Simulation summary

## amorphous SiO2 (4.1 OH/nm²), etch step (*O)3Si(OH) + HF(g) + MeOH(g) → (*O)3SiF + CH3OH(g) + H2O(g) (HF replacing OH, with MeOH as the proton's relay), site with one Si atom initially bonded to four O atoms (1.59, 1.61, 1.64, 1.65 Å), 1.45 nm² surface cell
r²SCAN+rVV10 results
remark: not checked against measurements; a better way to the gas may need less; one patch of a glass that a learned potential made; one site of one small amorphous model; the surface is metastable, as it has a lower form
combined desorption energy of the two gas-phase products: 0.90 eV

## chlorinated (0001) surface of α-Al2O3 bearing 5.1 terminal chlorine atoms and 5.1 bridging OH groups per square nanometer, etch step *AlCl + *OH + HF(g) + HF(g) → *AlCl-F + HF(g) + H2O(g) (HF turning OH into H2O, with a second HF as the proton's relay), 1.37 nm² surface cell
r²SCAN+rVV10 results
remark: not checked against measurements; includes a rearrangement after desorption; the product is barely a minimum
E_des (both gaseous products together): -0.43 eV

## AlN(0001) with 75% of the top-layer Al atoms terminated by OH and 25% by H2O, etch step *Al + *OH + HF(g) + NH3(g) → *Al-F + H2O(g) + NH3(g) (HF turning OH into H2O, with NH3 as the proton's relay), 1.00 nm² surface cell
rev-vdW-DF2//r²SCAN+rVV10 results
remark: not checked against measurements; a better way to the gas may need less; other bonds change too; the polar slab has an unscreened field; the surface is metastable, as it has a lower form
E_des (both gaseous products together): 1.26 eV

## hydroxylated monoclinic HfO2(-111), with 2.3 terminal OH and 2.3 bridging OH per nm², etch step *Hf + *OH + HF(g) + H2O(g) → *Hf-F + H2O(g) + H2O(g) (HF turning OH into H2O, with H2O as the proton's relay), 1.31 nm² cell
RPBE//r²SCAN+rVV10 results
remark: not checked against measurements; a better way to the gas may need less
combined desorption energy of the two gas-phase products: 1.08 eV